First-principles data

formula  space group  theory  result
rhombohedral PaV3O6  R3  r²SCAN+U  depth of the other spin channel's band edge below the valence band maximum 0.05 eV; opposite-spin conduction band edge above the CBM 0.61 eV
Fe9ZnSi2  I4/mmm  r2SCAN  N_3d(EF) of Fe in states/(eV·Fe atom) 0.61; N_3d(EF) of Zn in states/(eV·Zn atom) 0.014; N_3p(EF) of Si in states/(eV·Si atom) 0.23
Hf2TaNbGe2  Immm  r2SCAN  mean Bader basin volume V_Bader of Hf 15.7 Å3; mean Bader basin volume V_Bader of Ta 17.0 Å3; mean Bader basin volume V_Bader of Nb 16.0 Å3; mean Bader basin volume V_Bader of Ge 22.5 Å3
orthorhombic CaPd5Sb3  Cmcm  r2SCAN  interband imaginary permittivity ε″ at 3 eV 8.2; interband imaginary permittivity ε″ at 5 eV 6.0